r2SCAN ΔSCF on r2SCAN+rVV10 geometries gives an N atom (in C2H6N; bonded to 2 C, and to 2 Cu of the surface) of the adsorbed product of the step Ta(NMe2)5 → Ta(NMe2)4* + NMe2* on pristine Cu(111) (1.14 nm⁻² coverage) (remark: its lab check passed, but had no case like this; the product may have lower forms; the hole is probably overscreened in this small cell) a BE(N 1s) relative to the Fermi edge with single-line experimental calibration of 397.85 eV.
RPBE//rev-vdW-DF2 predicts that the reaction ZrCp2Cl2* → ZrCp2Cl* + Cl* on Si-terminated ZrSi2(021) (axes c < a < b) (remark: DFT didn't follow the whole path; the reactant is unbound in this method, so this means little) has a barrier height from the adsorbed reactant to the transition state of 0.45 eV.
RPBE on r2SCAN geometries predicts that B substituting for N at the cation-centred (111) coherent twin boundary in hafnium mononitride (Fm-3m) (remark: not checked against measurements; the reference site may not be converged) has a segregation energy at the site closest to the fault plane (negative = bound) of 0.124 eV and a ΔE_seg (most favorable site near the fault, negative = segregation favored) of -0.035 eV.
r2SCAN ΔSCF gives a W atom (bonded to 2 O at 2.02 to 2.10 Å and 7 W at 2.67 to 3.20 Å; bonded to the added O; in the electrode's outer plane) at interstitial O (1.3 Å outside the electrode's outer plane) in a stack of metal-insulator-metal stack (amorphous Al2O3, W(110) electrodes, O excess of 6.2 atoms/nm²) (remark: atoms' shifts narrowly missed their lab check; one small model of the interface; the stack has a lower, rebuilt form) a W 4f binding energy shift with respect to the same atom without the defect of 0.58 eV.
DD-PBE0 on r2SCAN+rVV10 geometries gives rutile-structured TiO2 with Ti-site co-substitution of 2 Zn and 4 Ta per 12-f.u. supercell (lowest arrangement found, stress-free, space group Cmmm) (remark: not checked against measurements) a calculated band-gap energy of 3.61 eV.
HSE06 predicts that an In-on-As antisite (In_As) in CuAu-I ordered In0.5Ga0.5As (atomically ordered alloy, global-minimum geometry for each charge state q) (remark: not checked against measurements) has a hydrostatic strain-induced shift in formation energy for charge state q = 0 at ΔV/V = -1.5% of 64 meV, a hydrostatic strain-induced shift in formation energy for charge state q = 0 at ΔV/V = +1.5% of -68 meV, a strain-induced shift in formation energy under -2% in-plane biaxial strain on (001), charge state q = 0 of -121 meV, a strain-induced shift in formation energy under +2% in-plane biaxial strain on (001), charge state q = 0 of 56 meV, an E_form(ε = -1%) − E_form(ε = 0), uniaxial σ ∥ [100] in tetragonal indexing, q = 0, lowest-energy orientation of -126 meV and an E_form(ε = +1%) − E_form(ε = 0), uniaxial σ ∥ [100] in tetragonal indexing, q = 0, lowest-energy orientation of -73 meV.
DD-PBE0 on HSE06 geometries gives the B–O complex (B_Al–O_N) in wurtzite aluminium nitride (charge 0, spin 1/2, about Cs symmetry, nucleus: Al with 4 N at 1.88 to 1.93 Å and 1 B at 2.46 Å, 2.46 Å from the atom with the most spin, mean of 2 alike) a ²⁷Al quadrupolar coupling constant of -2.31 MHz and a net unpaired spin inside the atomic Voronoi polyhedron of 0.068 electrons.
harmonic transition-state theory on RPBE//rev-vdW-DF2 gives the reaction Mo(CH3C(O)CC(CH3)O)(acac)* → Mo(acac)* + CH3C(O)CC(CH3)O* on Mo(110) precovered with 11.4 O per nm² (1.75 nm² cell, acac: acetylacetonate) (remark: the layer rearranges into a higher form than its reference, and a lower one may exist; an adsorbed state may be short-lived; the layer has a lower arrangement that the search missed; the barrier may be too low, as DFT didn't follow the whole path) a 200 °C forward rate constant, log10(k/s⁻¹) of 0.4, a 300 °C forward rate constant, log10(k/s⁻¹) of 2.6 and a 400 °C forward rate constant, log10(k/s⁻¹) of 4.2.
PBEsol predicts that the band of the Si-O stretch of OH bonded to Si (mixed with the motion of the slab's own bonds; the higher in wavenumber of 2 such; one mode per cell) at the reacting site after the step Ge-O-H* + HfCl4 → Ge-O-HfCl3* + HCl (earlier: GeCl4 binds at O-H and loses Cl as HCl, then H2O replaces the grafted group's Cl with OH, releasing HCl (three times)) on α-cristobalite SiO2(101) with a single-silanol density of 4.9 nm⁻² (cell covering 1.6 square nanometres) (remark: such values missed their lab check in r2SCAN+rVV10; the product may have lower forms) has a harm. freq. of 973 1/cm.
TASK on r2SCAN geometries gives Ta-doped InGaZnO4 (R3m, 11.1% of Zn sites substituted, 1.4×10²¹ cm⁻³) (non-SOC calculation, crystal with distinct Ga and Zn layers, ordered array of charge-neutral dopants, local symmetry C_s, undoped lattice constants from r2SCAN) (remark: not checked against measurements; another form is close in energy, and other methods may prefer it) a first moment of the minority-spin Ta d-derived conduction-band level, measured from the VBM of 5.88 eV, a lower edge of the minority-spin Ta d resonance in the conduction band relative to the valence band maximum of 5.57 eV, a top of the spin-minority Ta d states lying in the conduction band relative to the valence band maximum of 6.22 eV, an electron filling of the minority-spin tantalum d level within the conduction band of 0.0 % and a percentage of the minority-spin Ta d level in the conduction band residing on the Ta atom of 48 %.
HSE06 predicts that the Ti–H complex (Ti_Hf–H_i) in ordered Hf0.5Zr0.5O2 (Pc) (polar orthorhombic phase, Hf and Zr in alternate (001) planes, charge -2, spin 1/2, about C1 symmetry, nucleus: Zr with 7 O at 2.05 to 2.25 Å, 3.42 Å from the atom with the most spin) (remark: hardly checked against measurements for such a metal; the isotropic part is numerically unsure by about 3 MHz; the isotropic part lacks core polarization) has a ⁹¹Zr hyperfine interaction tensor eigenvalue closest to zero of -3.58 MHz, a zirconium-91 principal hyperfine coupling (intermediate in magnitude) of -3.99 MHz and an A(⁹¹Zr) principal value (largest in magnitude) of -4.33 MHz.
r2SCAN predicts that Pca2₁ HfO2 with Y on 6.25% and V on 6.25% of the cation sites (zero external stress, one Hf28Y2V2O64 SQS supercell, one domain, index 1 for the long axis and 3 for the polar axis, pointing along P relative to fluorite) (remark: not checked against measurements) has an e31 of -3.58 C m⁻², an e32 of -2.37 C m⁻², an e15 of -0.66 C m⁻² and an e24 of 0.69 C m⁻².
r2SCAN+rVV10 gives hexafluoroacetylacetone (enol) adsorbed on GaN(0001), with NH2 on three in four of the top Ga atoms and NH3 on the rest (molecular adsorbate, areal density 0.95 nm⁻²) (remark: the slab has an unscreened polarization field; at best metastable, as a reacted form is lower in r2SCAN+rVV10) a surface distortion energy of 0.02 eV, an adsorbate distortion energy of 0.04 eV, an interaction energy between the distorted adsorbate and distorted surface of -0.79 eV and a nonlocal dispersion contribution to the adsorption energy of -0.46 eV.
ωB97M-V/SMD//B3LYP-D4 with no outer waters predicts that the aqueous conversion of [Hg(C2O4)(OH)(H2O)]⁻ (distorted seesaw, singlet, ligand bound by 2 carboxyl O) to [Hg(C2O4)(OH)]⁻ (T-shaped, singlet, ligand bound by 2 carboxyl O) (balanced by liquid water; ligand, in any protonation state: oxalate) (remark: not checked against measurements) has a change in standard Gibbs free energy at 25 °C of -5.2 kJ mol⁻¹.
r2SCAN predicts that a complex of a vanadium atom occupying a Si lattice site and a H interstitial in 4H-carborundum (quasi-cubic Si site, spin moment 1 μB in charge state -1 and 2 μB in charge state -2) (remark: such energies were too low in their lab check) has a Franck-Condon photoionization energy for electron release from charge -2 of 0.67 eV, a vertical transition energy for radiative hole capture, initial charge state -2 of 1.94 eV and a vertical valence-band-to-defect transition energy, initial charge -1 of 2.56 eV.
RPBE//rev-vdW-DF2 gives the reaction H2* → 2 H* on Si-terminated PtSi(011) (axes b < a < c) precovered with 11.4 F per nm² (1.58 nm² of surface per periodic cell) (remark: the layer has a lower arrangement that the search missed; the surface itself rearranges; counts from the reactant's rearranged layer; the search may have missed a lower arrangement of the layer; may include a further rebuilding of the surface; the layer is metastable; the clean surface was searched harder than the layer) a ΔE_TS relative to the clean surface (gas-phase reference for both) of 1.24 eV.
r2SCAN+rVV10 predicts that a shorted capacitor of wurtzite Al0.67Sc0.33N (0001) between Mo(110) electrodes (8 cation planes thick, ordered alloy with zigzag chains of the rarer cation, bcc Mo strained to fit the film, abrupt single-domain model, with Ru in place of the metal of the electrode's first plane at its top interface, polarized away from the top interface, at the interface that the polarization points toward) (remark: not checked against measurements; an electrode reconstructed) has an areal density of N(film)–Mo(electrode) contacts of 1.2 per nm², a minimum N(film)–Mo(electrode) interatomic distance d_min of 2.59 Å, a mean interfacial bond length between film N and electrode Mo of 2.59 Å, an areal density of Al(film)–Mo(electrode) contacts of 16.9 per nm², a minimum Al(film)–Mo(electrode) interatomic distance d_min of 2.75 Å and a mean interfacial bond length between film Al and electrode Mo of 2.95 Å.
HSE06 ΔSCF on r2SCAN+rVV10 geometries predicts that a C atom (in C6H17N2OZr; bonded to 3 H and N; one of 2 alike) of the adsorbed product of the step O-Zr(NEtMe)3* + H2O → O-Zr(NEtMe)2(OH)* + HNEtMe (earlier: Zr(NEtMe)4 binds at O-H and loses NEtMe as HNEtMe) on hydroxylated hexagonal La2O3(0001), with 10.0 OH per nm² (coverage 0.83 per nm²) (remark: not checked against measurements; one of several forms of this termination; the surface is metastable, as it has a lower form; the product may have lower forms; a little less sure, as it converged slowly) has a carbon 1s core-level binding-energy shift relative to gas-phase TEMAZ C bonded to 3 H and N, averaged over 4 atoms of -1.52 eV.
HSE06 predicts that interstitial O near the interface of Hf0.5Zr0.5O2/SiO2 on Si(001) (2.6 Å into the amorphous SiO2 from interface 4, the lower (001) face of Si against SiO2, bonded to 1 O + 1 Si at charge 0, Fermi level at the VBM of Si, against O2 molecules) (remark: one site in one model; not converged with the cell's size; not checked against measurements) has a defect formation energy in charge state 0 of 0.73 eV.
binary-encounter-Bethe (BEB) theory on G0W0 levels//ωB97X-D3(BJ) predicts that gaseous SnF3(NH2) (name: amidotrifluorotin) (remark: not checked against measurements) has an energy of the electron-impact ionisation cross-section maximum of 99 eV.
optB88-vdW//rev-vdW-DF2 gives atomic F adsorbed on Si-terminated TaSi2(10-12) precovered with 19.6 F per nm² (1.53 nm² of surface per periodic cell) (remark: the same calculation in rev-vdW-DF2 missed its lab check on clean surfaces; the surface itself rearranges; the layer rearranges into a lower form than its reference; the layer has a lower arrangement that the search missed; may include a further rebuilding of the surface) an adsorption energy E_ads (negative = bound) of -5.27 eV and a weakening of adsorption relative to the clean surface (positive if weaker) of -0.19 eV.
r2SCAN gives Rh_i in amorphous Na2Si2O5 (charge state +2, averaged over the lowest-energy site in each cell) (remark: this method missed its lab check; a learned potential made the glass) a distance between Rh and the closest atom of 1.98 Å.
rev-vdW-DF2 on r2SCAN+rVV10 geometries gives one Ar atom in amorphous phase of MgAl2O4 (guest in the most stable position of one cell, its centre 2.36 Å from the nearest atom of the empty glass, nearest guest–host pair Ar–Mg at 2.55 Å) (remark: not checked against measurements; a learned potential made the glass; bonds of the glass change) a solution energy (relative to the free gas, negative if bound) of 0.82 eV.
DD-r2SCAN predicts that the Sc–vacancy complex (Sc_Zr–V_O) in m-zirconium oxide (ground-state structure at each charge state q) (remark: not checked against measurements) has a lowest eigenvalue of the elastic dipole tensor in charge state +1, with the Fermi level at the VBM (positive for lattice expansion) of -6.0 eV, a P_2 (principal elastic dipole components ordered P_1 ≤ P_2 ≤ P_3, positive = expansive), q = +1, E_F = E_VBM of -0.9 eV and a highest elastic dipole principal value for the defect with charge +1, Fermi level at the top of the valence band (expansion positive) of 1.3 eV.
DD-PBE0 on HSE06 geometries gives Os on Hf's site in monoclinic HfO2 (P21/c) (charge +1, spin 3/2, about C1 symmetry, nucleus: Hf with 7 O at 2.04 to 2.21 Å, 3.19 Å from the atom with the most spin) (remark: hardly checked against measurements for such a metal; the isotropic part lacks core polarization) a Hf-177 isotropic HFCC of 10.6 MHz and a ¹⁷⁷Hf anisotropic hyperfine parameter b (A∥ = a + 2b) of 0.71 MHz.
r2SCAN on r2SCAN+rVV10 geometries predicts that reacted InMe3 (split into C2H6In (on O) and CH3 (on Al)) on bare amorphous Al2O3 (coverage 0.90 per nm²) (remark: one small patch, and a learned potential made the glass; other products may be lower) has an E_vac(with adsorbate) − E_vac(without adsorbate) of -0.58 eV.
r2SCAN on HSE06 geometries predicts that a Co atom occupying a Si lattice site (Co_Si) in zincblende Si0.5Ge0.5 (F-43m) (an ordered alloy, charge 0, spin 1/2, about C3v symmetry, nucleus: Si with 4 Ge at 2.39 to 2.40 Å, 7.84 Å from the atom with the most spin, mean of 3 alike) (remark: may be spin-contaminated; the isotropic part lacks core polarization) has a ²⁹Si isotropic hyperfine coupling constant of -5.30 MHz and an axial component b of the ²⁹Si hyperfine tensor (A∥ = a + 2b) of -0.57 MHz.
PBEsol on r2SCAN geometries predicts that a Ru atom occupying a Ni lattice site (Ru_Ni) in Ni-Al compound Ni2Al3 (P-3m1) (remark: not checked against measurements) has a dissolution energy of Ru with elemental bulk Ru and Ni as reference states of 0.65 eV.
r2SCAN+rVV10 gives the band of the twist of CH2 bonded to two Ir (one mode per cell) at the reacting site after the step Me* → CH2* + H* (earlier: Me is adsorbed alone) on bare Ir(111) (1.0 nm² cell) (remark: not checked against measurements; other bonds also changed, which the equation doesn't show; the product may have lower forms) an I_IR per cell (E ⊥ surface) of 0.0 km/mol.
binary-encounter-Bethe (BEB) theory on Hartree-Fock orbitals with an ωB97M-V threshold gives gaseous SbCl2(OEt) (name: dichloro(ethoxo)antimony) (remark: this method missed its lab check) a peak total electron-impact ionisation cross-section of 16.3 Å².
r2SCAN predicts that Ni on Ti's site in anatase TiO2 (I41/amd) (net spin 1 μB at charge +1 and 0 μB at charge 0) (remark: the same atoms are lower as another defect; the host itself traps this carrier about as well; this method missed its lab check) has an ε(+1/0) − E_v of 0.14 eV and an E_c − ε(+1/0) of 2.39 eV.
PBEsol ΔSCF on HSE06 geometries predicts that a Ga atom (bonded to 4 N at 1.93 to 1.96 Å; 2.4 Å from the defect's centre; 3.5 Å into the GaN from the interface at the Ga face (0001) of GaN) at interstitial H (charge +1; 5.0 Å into the GaN from the interface at the Ga face (0001) of GaN) in a stack of Al0.25Ga0.75N grown pseudomorphically on GaN(0001) (remark: atoms' shifts narrowly missed their lab check; one small model of the interface; the alloy is an ordered stand-in) has a Ga 2p binding energy shift with respect to the same atom without the defect of 0.36 eV, a Ga 2p chemical shift due to initial-state effects, relative to the same atom in the defect-free system of 0.36 eV and a Ga 2p chemical shift due to final-state effects, relative to the same atom in the defect-free system of 0.00 eV.